First-principles data

Experiment gives MoC (phase not stated) a work function of 3.8 eV.
Task: estimate the DFT-PBEsol result for the (11-20) surface of gamma-MoC (P-6m2) (7.2 Å film).
Answer: work function 4.30 eV

Task: estimate the revPBE result for the (110) surface plane of TiNbRu2 (P4/mmm) (8.6 Å film).
Answer: work function 4.30 eV